First-principles data

At the r²SCAN level, Sr4Ti4O11 (space group Amm2) shows a formation energy of -3.32 eV/atom.